First-principles data

1. K2USb2S6 (C2/m): HSE06 calculated energy band gap 2.2 eV
2. PbB2Cl8 (#15): r2SCAN+rVV10 formation energy relative to the convex hull 38 meV atom⁻¹, cohesive energy (E_coh) 3.60 eV/atom, ρ 3.19 g/cm³, ΔEf with SOC -1.184 eV/atom
3. Co2OF3 (#12): r2SCAN+U avg. Bader charge (Co) 1.68 e, avg. Bader charge (O) -1.07 e, avg. Bader charge (F) -0.76 e
4. SnP2O7 (P21/c): r2SCAN occupation n_5s per Sn atom 0.6, centre of gravity of the occupied Sn 5s states with respect to the top of the valence band -8.30 eV, occupation n_5p per Sn atom 0.9, centre of gravity of the occupied Sn 5p states with respect to the top of the valence band -5.60 eV, occupation n_3p per P atom 1.1, centre of gravity of the occupied P 3p states with respect to the top of the valence band -5.25 eV
5. Hf3AlB4 (#47): r2SCAN ε″ (interband, 3 eV) 15, ε″ (interband, 5 eV) 9.6
6. NiCu4Al5 (#12): r2SCAN R(450 nm) 57 %, R(550 nm) 48 %, R(633 nm) 47 %, R(650 nm) 48 %
7. Rb2KTlCl6 (P21/c): r2SCAN+rVV10 EFG tensor eigenvalue Vzz for Rb -1.80 ×10²¹ V/m², Rb-site field-gradient asymmetry parameter 0.21, Rb quadrupolar coupling constant CQ (absolute value) 5.82 MHz, highest pure quadrupole resonance frequency of rubidium 2.93 MHz, EFG tensor eigenvalue Vzz for K 0.49 ×10²¹ V/m², K-site field-gradient asymmetry parameter 0.37
8. CuCr3O8 (C2/m): r2SCAN+U distance between the nearest chromium and oxygen atoms 1.61 Å, distance between the nearest copper and oxygen atoms 1.95 Å
9. MnSbSe2I (#12): r2SCAN+rVV10 elastic stiffness constant C11 57.1 GPa, elastic stiffness constant C12 29.9 GPa, elastic stiffness constant C13 16.2 GPa, elastic stiffness constant C22 83.7 GPa, elastic stiffness constant C23 23.0 GPa, elastic stiffness constant C33 53.9 GPa
10. GaSb (#166): r2SCAN+rVV10 occupation n_5p per Sb atom 3.3, centre of gravity of the occupied Sb 5p states with respect to the top of the valence band -3.16 eV
11. SrCa(O2)2 (C2/m): r2SCAN+SOC r2SCAN band gap with spin-orbit coupling 2.93 eV
12. K2SrZrSe4 (#10): r2SCAN+rVV10 occupation n_3p per K atom 6.0, centre of gravity of the occupied K 3p states with respect to the top of the valence band -13.54 eV, occupation n_4d per Zr atom 2.5, occupation n_4p per Se atom 5.1, centre of gravity of the occupied Se 4p states with respect to the top of the valence band -1.81 eV
13. CaInSn (P21/c): r2SCAN distance between the nearest indium and tin atoms 2.89 Å, distance between the nearest calcium and tin atoms 3.23 Å
14. MoFeRh2 (#139): r2SCAN logarithmic volume derivative of the magnetic moment 1.08, incompressibility K 247 GPa
15. Sc4TiO4Se4 (#12): HSE06 calculated energy band gap 0.6 eV
16. SrCo3Ga2 (#191): r2SCAN Re εr at 633 nm wavelength -4.6, optical dielectric constant (imaginary part, 633 nm) 14